YCuO3 (yttrium copper oxide) [Pm-3m] by vdW-DF-cx => DOS near EF (about ±0.2 eV) 0.203 states/eV per atom
Mo2WIr3AlGe2 [Pm] by DFT-PBEsol => DOS near EF (about ±0.2 eV) 1.020 states/eV per atom
ScPt5Sb [P4/mmm], at 3 GPa by DFT (r2SCAN) => DOS near EF (about ±0.2 eV) 0.148 states/eV per atom
Mo4GeC2As [P-6m2], on the lattice of Cr4GeC2As by DFT (r2SCAN) => DOS near EF (about ±0.2 eV) 0.503 states/eV per atom
Ta-Mo-Os compound Ta2MoOs [Fm-3m] by DFT (r2SCAN) => DOS near EF (about ±0.2 eV) 0.230 states/eV per atom, average vF 5.279 10⁵ m/s
Rh-Ir-Ni-Al compound RhIrNi2Al4 [Pmm2] by DFT (r2SCAN) => DOS near EF (about ±0.2 eV) 0.392 states/eV per atom
Ti-Co-Cu compound Ti2CoCu [P4/mmm] by DFT-PBEsol => DOS near EF (about ±0.2 eV) 1.240 states/eV per atom, average vF 2.236 10⁵ m/s, DOS spin polarization near EF 4.36 %, Hill shear modulus 33.97 GPa, isotropic Young's modulus in the Voigt–Reuss–Hill (VRH) scheme 95.23 GPa, elastic constant C11 186.1 GPa
Ta-Co compound TaCo2 [I4/mmm] by hybrid DFT (HSE06) => DOS near EF (about ±0.2 eV) 0.317 states/eV per atom, DOS spin polarization near EF -5.87 %, largest single-site spin moment (m_max) 1.871 μB
CaZnSi (calcium zinc silicide) [P6_3/mmc], -1.5% (0001) biaxial strain by optPBE-vdW => DOS near EF (about ±0.2 eV) 0.260 states/eV per atom, energy difference ΔE with respect to the unstrained lattice 5.056 meV/atom, average in-plane normal stress (+ tensile, − compressive) -2.327 GPa
PdCoAu6 [I4/mmm] by DFT (r2SCAN) => DOS near EF (about ±0.2 eV) 0.485 states/eV per atom, DOS spin polarization near EF -37.51 %, largest single-site spin moment (m_max) 2.105 μB
Ru-Fe-Ir compound RuFeIr4 [Pmmm] by PBEsol+SOC => DOS near EF (about ±0.2 eV) 1.015 states/eV per atom, largest single-site spin moment (m_max) 2.147 μB, maximum absolute site-resolved orbital moment m_orb 0.111 μB
Au-Ag-Sn compound Au3AgSn3 [Cm], +1% (100) biaxial strain by DFT (r2SCAN) => DOS near EF (about ±0.2 eV) 0.347 states/eV per atom, energy difference ΔE with respect to the unstrained lattice 1.107 meV/atom, average in-plane normal stress (+ tensile, − compressive) 0.724 GPa